Simulation summary

With RPBE on r2SCAN+rVV10 geometries, we obtain for a shorted capacitor of polar (Pca21) Hf0.5Zr0.5O2 (001) between RuAl(110) electrodes (8 cation planes thick, ordered alloy, CsCl-type RuAl strained to fit the film, abrupt single-domain model, polarization counted from cubic fluorite, with 1/2 O removed and 1/2 F added for each outermost cation at its top interface, at the bottom electrode) (remark: the same calculation in r2SCAN+rVV10 missed its lab check; includes any change in the interface's bonding) an n-type SBH difference between polarization states (away from minus toward the electrode) of -0.03 eV. Calculations on the Mo(110)/wz-Al0.67Sc0.33N(0001)/Mo(110) heterostructure under short-circuit conditions (8 cation planes thick, ordered alloy with zigzag chains of the rarer cation, bcc Mo strained to fit the film, abrupt single-domain model, with 1 N removed and 1 O added for each outermost cation at its top interface, at the top electrode) with PBEsol with a finer k-mesh on r2SCAN+rVV10 geometries (remark: the same calculation in r2SCAN+rVV10 missed its lab check; includes any change in the interface's bonding) yield an n-type SBH difference between polarization states (away from minus toward the electrode) of 0.10 eV. Calculations on the LaNiO3(001)/Pca2_1-HfO2(001)/LaNiO3(001) heterostructure in short circuit with NiO2 electrode termination at both interfaces (8 cation layers thick, cubic perovskite LaNiO3 electrodes strained to the film, abrupt single-domain model, P relative to cubic fluorite) with LDA on r2SCAN+rVV10 geometries (remark: the same calculation in r2SCAN+rVV10 missed its lab check; the electrode is strained by up to 6.6%; an electrode reconstructed; sensitive to spin; a band edge is near the Fermi level in r2SCAN+rVV10, so carriers may spill into the film; includes any change in the interface's bonding) yield an n-type SBH difference between polarization states (away from minus toward the electrode) of 0.00 eV. Calculations on an orthorhombic (Pca2_1) Hf0.5Zr0.5O2(001) ferroelectric capacitor with Mo(110) electrodes at zero bias (8 cation planes thick, ordered alloy, bcc Mo strained to fit the film, abrupt single-domain model, polarization counted from cubic fluorite, with 1/2 O removed for each outermost cation at its top interface, at the top electrode) with LDA on r2SCAN+rVV10 geometries (remark: the same calculation in r2SCAN+rVV10 missed its lab check; includes any change in the interface's bonding) yield an n-type SBH difference between polarization states (away from minus toward the electrode) of 0.33 eV.